Calculated properties

- Ti5Si3 in P63/mcm, dissolved In, rich limits set by the pure elements or spontaneous vacancies, ignoring other compounds: r²SCAN (remark: not checked against measurements; this route is in doubt) activation energy for interstitial diffusion at equilibrium under Ti-rich conditions, referenced to the most stable site 4.05 eV, activation energy for interstitial diffusion at equilibrium under Si-rich conditions, referenced to the most stable site 3.52 eV